Relaxed structures from a DFT study of the recoil ejection of Ir from the surface of bare Ir(111)

They can include metastable forms, forms that only their symmetry keeps from distorting, and reference structures, such as a clean host or a free molecule. Many lattices were held, and may come from another functional. Learned potentials proposed many of the starting structures, and made any amorphous part.

A slab (60 Ir atoms), relaxed in r2SCAN with the first 24 atoms held:
60
Lattice="9.3909 0 0 -4.6954 8.1327 0 0 0 22.8" pbc="T T F"
Ir 3.13 0 2
Ir 7.826 0 2
Ir 0.783 1.355 2
Ir 5.478 1.355 2
Ir -1.565 2.711 2
Ir 3.13 2.711 2
Ir 0.783 4.066 2
Ir 5.478 4.066 2
Ir -1.565 5.422 2
Ir 3.13 5.422 2
Ir -3.913 6.777 2
Ir 0.783 6.777 2
Ir 1.565 0 4.214
Ir 6.261 0 4.214
Ir -0.783 1.355 4.214
Ir 3.913 1.355 4.214
Ir 1.565 2.711 4.214
Ir 6.261 2.711 4.214
Ir -0.783 4.066 4.214
Ir 3.913 4.066 4.214
Ir -3.13 5.422 4.214
Ir 1.565 5.422 4.214
Ir -0.783 6.777 4.214
Ir 3.913 6.777 4.214
Ir 2.347 1.354 6.434
Ir 7.042 1.354 6.434
Ir -0.001 2.709 6.434
Ir 4.694 2.709 6.434
Ir 2.347 4.065 6.434
Ir 7.042 4.065 6.434
Ir -0.001 5.42 6.434
Ir 4.694 5.42 6.434
Ir -2.349 6.776 6.434
Ir 2.347 6.775 6.434
Ir -0.001 8.131 6.434
Ir 4.694 8.131 6.434
Ir 0.778 1.348 8.661
Ir 5.474 1.348 8.661
Ir 3.126 2.703 8.66
Ir 7.821 2.703 8.66
Ir 0.778 4.059 8.661
Ir 5.474 4.059 8.661
Ir -1.57 5.414 8.66
Ir 3.126 5.414 8.661
Ir 0.778 6.77 8.661
Ir 5.474 6.77 8.661
Ir -1.57 8.125 8.661
Ir 3.126 8.125 8.661
Ir 1.566 0 10.842
Ir 6.261 0 10.842
Ir -0.783 1.355 10.842
Ir 3.912 1.355 10.842
Ir 1.565 2.712 10.842
Ir 6.261 2.711 10.842
Ir -0.782 4.066 10.842
Ir 3.913 4.066 10.842
Ir -3.131 5.421 10.842
Ir 1.565 5.421 10.842
Ir -0.782 6.778 10.842
Ir 3.913 6.778 10.842
